Calculated properties

monoclinic HfO2 (P21/c, monoclinic), C_i defect, charge +1, spin 1/2, about C1 symmetry, nucleus: Hf with 7 O at 2.04 to 2.32 Å, 3.35 Å from the atom with the most spin
functional: HSE06 hybrid DFT
remark: the isotropic part lacks core polarization
¹⁷⁷Hf HFC principal value A_ii (lowest in magnitude): 13.9 MHz
¹⁷⁷Hf A-tensor eigenvalue of intermediate magnitude: 14.0 MHz
¹⁷⁷Hf HFC principal value A_ii (greatest in magnitude): 17.5 MHz

HfSiO4 (I41/amd), vacancy of Hf, charge +1, spin 1/2, about C1 symmetry, nucleus: Hf with 8 O at 2.11 to 2.29 Å, 4.22 Å from the atom with the most spin
functional: HSE06 hybrid DFT
remark: the state is in doubt; the isotropic part lacks core polarization
¹⁷⁷Hf HFC principal value A_ii (lowest in magnitude): -1.03 MHz
¹⁷⁷Hf A-tensor eigenvalue of intermediate magnitude: -1.40 MHz
¹⁷⁷Hf HFC principal value A_ii (greatest in magnitude): -1.50 MHz

ordered Hf0.5Zr0.5O2 (Pc, monoclinic), La_Hf defect, polar orthorhombic phase, Hf and Zr in alternate (001) planes, charge +1, spin 1, about C1 symmetry, nucleus: Hf with 7 O at 2.02 to 2.25 Å, 7.2 Å from the atom with the most spin
functional: HSE06 hybrid DFT
remark: a lower, rearranged state exists; the defect's images may have set the spin's place; the isotropic part lacks core polarization
¹⁷⁷Hf HFC principal value A_ii (lowest in magnitude): -11.7 MHz
¹⁷⁷Hf A-tensor eigenvalue of intermediate magnitude: -12.6 MHz
¹⁷⁷Hf HFC principal value A_ii (greatest in magnitude): -13.5 MHz